Calculated properties

TiN/o-ZrO2/TiN stack in short circuit ((001)-oriented Pca2_1 film, Ti-terminated (111) electrodes), 8 cation planes thick, rock-salt TiN strained to fit the film, abrupt single-domain model, polarization counted from cubic fluorite, with 1/2 O added for each outermost cation at its top interface, at the bottom electrode by spin-polarized r2SCAN+rVV10 on geometries relaxed without spin (remark: the same calculation in r2SCAN+rVV10 missed its lab check; a band edge is near the Fermi level in r2SCAN+rVV10, so carriers may spill into the film; electrons in the film probably pin an interface's barrier; includes any change in the interface's bonding) -> change in the electron barrier on polarization switching (pointing away from the electrode minus toward it) 0.63 eV
initially bare TiN(100), then modified (N replaced by 3 F: 5.6 per nm²), recoil ejection of F from the surface, kick along the outward normal to the F atom, which has 3 F-Ti bonds to the surface and lies 2.81 Å below the highest atom, 0.71 nm² cell at 0 K by r2SCAN molecular dynamics (remark: not checked against measurements) -> outward kinetic energy left to the F once it has escaped (estimated after a recoil of 10.77 eV) 0.24 eV
pristine NiAl (110) facet, C atom (in a molecule with no bond to the surface; bonded to 3 H and N; C-N 1.44 Å; one of 8 alike) of intact adsorbed Ta(NMe2)5, surface concentration Γ = 1.08 nm⁻² by r2SCAN+rVV10 -> shortest bond length C-H 1.09 Å, longest bond length C-H 1.11 Å, height above the adsorbate-free surface's top heavy atom 3.4 Å
clean Ru(0001), band of the antisymmetric C-H stretch of CH3 bonded to Si (3 modes per cell) at the reacting site after the step SiMe3* → SiMe2* + Me* (earlier: SiMe3(NMe2) dissociates at its bond to NMe2), cell area 1.0 nm² by r2SCAN+rVV10 (remark: such values missed their lab check in r2SCAN+rVV10; the product may have lower forms) -> harmonic wavenumber (intensity-weighted mean) 3092 cm-1, anharmonic wavenumber (Morse estimate) 2963 cm-1, harmonic wavenumber with D in place of H 2288 cm-1
2H-aluminium nitride, Ga at the Al position paired with Zr at the Al position, charge 0, spin 1/2, about Cs symmetry, nucleus: Zr with 5 N at 2.06 to 2.72 Å, part of the defect and with the most spin by PBEsol on HSE06 geometries -> net spin on the atom (in its Voronoi cell) 0.518 electrons
Si–O bond cleavage by aqueous F⁻ in the low-k organosilicate cluster model Si(CH3)F2-OSiH3, associative pathway, 3 additional explicit waters, etchant concentration 1 mol/L by PBE0-D3(BJ)/SMD//B3LYP-D4 (remark: this method missed its lab check) -> Gibbs energy of the reactant complex relative to the separated reactants (25 °C) 32.8 kJ/mol, Gibbs energy of the first transition state relative to the separated reactants (Si-F forms, 25 °C) 37.8 kJ/mol, Gibbs energy of the intermediate relative to the separated reactants (adduct, 25 °C) 21.9 kJ/mol, Gibbs energy of the product complex relative to the separated reactants (25 °C) 29.8 kJ/mol
C_Si–H complex near the interface between SiO2 and the polar faces of 4H-SiC, 6.4 Å deep in 4H-SiC, interface 2, C-face (000-1) 4H-SiC/SiO2 by hybrid DFT (HSE06) (remark: one site in one model; the passivant doesn't stay bonded at the defect) -> net spin moment (charge state 0) 1 μB, largest Hirshfeld spin of one atom, on C (charge state 0) 0.43 μB
molybdenum (111) surface with adsorbed MoO2, surface cell area 1.2 nm² by optB88-vdW//rev-vdW-DF2 (remark: not checked against measurements) -> mean adsorption energy per adsorbate (negative if bound) (0.8 per nm²) -7.27 eV, mean adsorption energy per adsorbate (negative if bound) (2.5 per nm²) -7.43 eV, mean adsorption energy per adsorbate (negative if bound) (3.3 per nm²) -7.24 eV, mean adsorption energy per adsorbate (negative if bound) (5.0 per nm²) -7.10 eV, mean adsorption energy per adsorbate (negative if bound) (5.8 per nm²) -6.78 eV, mean adsorption energy per adsorbate (negative if bound) (6.7 per nm²) -6.54 eV
diamond cubic elemental silicon, substitutional Au impurity paired with Na in an interstitial position, charge +1, spin 1/2, about Cs symmetry, nucleus: Si with 4 Si at 2.35 to 2.44 Å and 1 Na at 2.79 Å, 4.55 Å from the atom with the most spin, mean of 2 alike by hybrid DFT (HSE06) (remark: the ground state is unsure; the isotropic part lacks core polarization) -> principal ²⁹Si hyperfine value (smallest in size) -7.66 MHz, principal ²⁹Si hyperfine value (middle in size) -7.80 MHz, principal ²⁹Si hyperfine value (largest in size) -16.2 MHz
Hf in place of one Si atom in the top plane of the Si-terminated ZrSi2(021) surface, axes c < a < b by BEEF-vdW on rescaled rev-vdW-DF2 geometries (remark: the same calculation in rev-vdW-DF2 missed its lab check on pure metals) -> substitution energy (Hf taken from solid Hf, Si returned to solid Si) 1.85 eV, segregation energy (from the like site 5.6 Å deep, negative if this site is favored) 0.24 eV
4H-SiC(0001), with one H on each top Si atom, after adsorbing 3.1 HCl per nm², removal of one surface atom as SiCl(g), 0.98 nm² cell by HSE06//r2SCAN+rVV10 (remark: not checked against measurements; a rebuilt layer, which a real surface needn't reach; an upper bound; on the hexagonally stacked one of this polytype's two terraces) -> removal energy (at the easiest site found, with any ligands taken from the surface) 8.65 eV
alpha-beryllium monoxide, B at the Be position paired with B at the Be position, charge -2, C1 symmetry, local vibrational mode: the highest of 2, shared by the defect's B and B by RPBE at r2SCAN's lattice (remark: its lab check passed, but had no case like this) -> harmonic wavenumber 1395 cm-1
interstitial H near the interface of monoclinic ZrO2(001) on amorphous SiO2, 1.5 Å into the amorphous SiO2 from interface 1, bonded to 1 O at charge +1, bonded to 1 Si at charge -1 by hybrid DFT (HSE06) (remark: one site in one model; includes a wider rearrangement of the stack; not converged with the cell's size; its depth differs with its charge; this method missed its lab check) -> transition level above valence band of monoclinic ZrO2 (+1/-1) 4.33 eV, transition level below conduction band of monoclinic ZrO2 (+1/-1) 0.88 eV, transition level above valence band of amorphous SiO2 (+1/-1) 4.87 eV, transition level below conduction band of amorphous SiO2 (+1/-1) 2.60 eV
amorphous Ga-Zn mixed oxide with a molar Ga-to-Zn ratio of 1:1, Zn atom (bonded to 4 O; 3.65 Å from the defect) (the lower in coupling of 2 such) at interstitial H (charge +1; as a hydroxyl; nearest metals Ga at 2.4 Å, Zn at 2.4 Å, Ga at 3.0 Å, Zn at 3.1 Å and Zn at 3.5 Å) by LAK on r2SCAN geometries (remark: such values missed their lab check; a learned potential made the glass) -> quadrupole coupling C_Q of ⁶⁷Zn -31.3 MHz
otherwise hydrogen-terminated Si(001)-2×1 surface, reaction Ga(CH3)2* + H* → GaCH3* + CH4(g) (elimination from an adsorbed fragment; the group's CH3 leaves with the other site's H) at the two atoms of one dimer (Ge-Ga(CH3)2 and Ge-H), 2.36 nm² supercell by RPBE//r2SCAN+rVV10 (remark: not checked against measurements) -> reaction energy (to the separated products) 0.25 eV, reaction energy (to the adsorbed products, before desorption) 0.37 eV, desorption energy of the gaseous product -0.12 eV
a-In-Ga-Zn-O (In:Ga:Zn = 2:2:1) containing an H_i defect, sample #8, 168 atoms by HSE06 (relaxed in HSE06) (remark: a learned potential made the glass; the activation energy is too high, to judge by measurements) -> long-range migration barrier from the deepest site (charge +1) 1.05 eV